Simulation summary

Formula  System  Functional  Remark  Result
Cu substituting for Ni at the (101) twin boundary in MnP-type NiSi  substituting on the most compressed Ni site, one solute atom per 1.01 nm²  DFT (r2SCAN)  not checked against measurements  segregation energy from a substitutional site in bulk NiSi (negative if bound) -0.12 eV
S substituting for Ni at the coincidence interface of Pnma NiSi(010) with two sheets of graphene  one solute atom per 1.13 nm², matched at 4:21 surface cells, rotated by 12.6°, graphene strained by 2.4% and 1%  r2SCAN+rVV10  not checked against measurements; an idealized interface, with no sites tried inside the graphene; the solute relaxes over 1 Å off that site  segregation energy from a substitutional site in bulk NiSi (negative if bound) (most stable site) -4.48 eV
Ni substituting for Si at the coincidence interface of Pnma NiSi(010) with Ta-terminated WC-type TaN(0001)  substituting on the most compressed Si site, one antisite atom per 1.42 nm², matched at 5:19 surface cells, rotated by 7.4°, TaN strained by 3.5% and -3%  DFT (r2SCAN)  not checked against measurements; an idealized interface, with no sites tried inside the TaN  segregation energy from a substitutional site in bulk NiSi (negative if bound) 0.45 eV